Simulation summary

| compound | symmetry | case | method | E_form [eV] |
|---|---|---|---|---|
| magnesium tin oxide (MgSn3O4) | No. 107 | neutral Sn antisite on the Mg site, relative to the pure elements, supercell of 32 atoms | DFT (LDA) | 1.82 |